{"formula": "ordered W0.5Mo0.5Te2", "sg": "No. 187", "case": "-1.6% biaxial strain in the (0001) plane", "xc": "rev-vdW-DF2", "lattice strain Δd/d0 of the (0001) planes [%]": 0.844}
{"formula": "CdCl2", "case": "sheet, +0.8% biaxial strain in its plane", "xc": "LAK", "calculated band gap Eg [eV]": 4.72}